First-principles data

formula; symmetry; theory; computed least direct gap [eV]
CuFeO2; I213; r2SCAN+U; 2.16